First-principles data

Within OFR2, HgSbP (space group R3m, no. 160) (at the lattice parameters of HgAsP) is found to have a density of states N(E) averaged over approximately E_F ± 0.2 eV of 0.073 states/eV per atom.

PtBaSi3 (space group I4mm, no. 107) (-3% equibiaxial strain in (001)) was studied in GGA-PBEsol, where its density of states N(E) averaged over approximately E_F ± 0.2 eV equals 0.293 states/eV per atom, its strain energy E_s equals 22.00 meV per atom and its avg. in-plane stress (+ = tension) equals -6.385 GPa.

Within r²SCAN, IrCo4Ti (space group F-43m, no. 216) (remark: doubtful) is found to have a density of states N(E) averaged over approximately E_F ± 0.2 eV of 0.815 states/eV per atom, a spin polarisation in the vicinity of the Fermi level of -33.45 %, a shear modulus (VRH average) of 95.73 GPa, a Young's modulus (Voigt–Reuss–Hill average) of 251.7 GPa, a stiffness matrix element C11 of 344.3 GPa and a stiffness matrix element C12 of 167.2 GPa.

Within r²SCAN+SOC, L12 Cu3Pt (+1.5% [110] uniaxial strain) is found to have a density of states N(E) averaged over approximately E_F ± 0.2 eV of 0.457 states/eV per atom.

Within r²SCAN, L11 CuPt (space group R-3m, no. 166) (-1.6% equibiaxial strain in (10-10)) is found to have a density of states N(E) averaged over approximately E_F ± 0.2 eV of 0.399 states/eV per atom, an average v_F of 7.775 10⁵ m/s, a strain energy E_s of 8.355 meV per atom and an avg. in-plane stress (+ = tension) of -6.132 GPa.

Within GGA-PBEsol, Rh3Hf2 (space group I4/mmm, no. 139) is found to have a density of states N(E) averaged over approximately E_F ± 0.2 eV of 0.592 states/eV per atom.

Ni2Se3 (space group R-3, no. 148) was studied in GGA-PBEsol (remark: doubtful), where its density of states N(E) averaged over approximately E_F ± 0.2 eV equals 0.557 states/eV per atom.

Within rev-vdW-DF2, ordered VSi0.5Ge0.5 (space group Pmmm, no. 47) is found to have a density of states N(E) averaged over approximately E_F ± 0.2 eV of 0.740 states/eV per atom and an average v_F of 4.137 10⁵ m/s.

ZnPt4Nb2Mg (space group R-3m, no. 166) was studied in MS-PBEl, where its density of states N(E) averaged over approximately E_F ± 0.2 eV equals 0.653 states/eV per atom.

Within HSE, Al5Cu4Rh (space group C2/m, no. 12) (+4.5% (010) biaxial strain, out-of-plane dimension fixed) is found to have a density of states N(E) averaged over approximately E_F ± 0.2 eV of 0.250 states/eV per atom, a strain energy E_s of 46.49 meV per atom and an avg. in-plane stress (+ = tension) of 10.23 GPa.

GaIn2Zn2Ge (space group P1, no. 1) was studied in HISS+SOC, where its density of states N(E) averaged over approximately E_F ± 0.2 eV equals 0.290 states/eV per atom.

Within optB86b-vdW, CuAuLaCa (space group F-43m, no. 216) is found to have a density of states N(E) averaged over approximately E_F ± 0.2 eV of 0.707 states/eV per atom and an average v_F of 4.549 10⁵ m/s.

Within GGA-PBEsol, ZnCuO2 (space group P3m1, no. 156) (+1% [1-100] uniaxial strain) is found to have a density of states N(E) averaged over approximately E_F ± 0.2 eV of 0.675 states/eV per atom, an average v_F of 2.168 10⁵ m/s and a strain energy E_s of 0.259 meV per atom.

Nb2Hf2Si3 (space group C2/m, no. 12) was studied in GGA-PBEsol, where its density of states N(E) averaged over approximately E_F ± 0.2 eV equals 0.392 states/eV per atom.

Within MS-B86bl, Ag4Au3 (space group I4/mmm, no. 139) is found to have a density of states N(E) averaged over approximately E_F ± 0.2 eV of 0.267 states/eV per atom.

Within GGA-PBEsol, ordered Mn2Ga0.5In0.5 (space group Cmmm, no. 65) is found to have a density of states N(E) averaged over approximately E_F ± 0.2 eV of 1.035 states/eV per atom.

Cu2Ag2Ru3 (space group I4mm, no. 107) was studied in r²SCAN, where its density of states N(E) averaged over approximately E_F ± 0.2 eV equals 0.940 states/eV per atom.

Within BEEF-vdW, Co5Mo (space group Cmmm, no. 65) (+3% (100) biaxial strain, out-of-plane dimension fixed) is found to have a density of states N(E) averaged over approximately E_F ± 0.2 eV of 1.208 states/eV per atom, a spin polarisation in the vicinity of the Fermi level of -48.56 % and a largest local spin magnetic moment μ_spin of 1.493 μ_B.

InZr2Hf (space group P4/mmm, no. 123) was studied in HSE, where its density of states N(E) averaged over approximately E_F ± 0.2 eV equals 0.633 states/eV per atom.

AlAs2GaN4 (space group I-4, no. 82) (at the lattice parameters of AlIn2GaN4) was studied in WC, where its density of states N(E) averaged over approximately E_F ± 0.2 eV equals 0.243 states/eV per atom.

Within r²SCAN+D3(BJ), Nb2ReS3Se3 (space group P3m1, no. 156) is found to have a density of states N(E) averaged over approximately E_F ± 0.2 eV of 0.876 states/eV per atom.

Within r²SCAN+SOC, Hf3B4 (space group Immm, no. 71) is found to have a density of states N(E) averaged over approximately E_F ± 0.2 eV of 0.300 states/eV per atom.

Ga2In2PSb3 (space group P4mm, no. 99) was studied in HSE (remark: doubtful: the cells may differ in a second way, such as a distortion that only some of them made, so their differences needn't come from the stated change), where its density of states N(E) averaged over approximately E_F ± 0.2 eV equals 0.420 states/eV per atom.

CuTiHf (space group P4/nmm, no. 129) (+1.5% (110) biaxial strain, out-of-plane dimension fixed) was studied in GGA-PBEsol, where its density of states N(E) averaged over approximately E_F ± 0.2 eV equals 0.617 states/eV per atom, its strain energy E_s equals 6.292 meV per atom and its avg. in-plane stress (+ = tension) equals 4.130 GPa.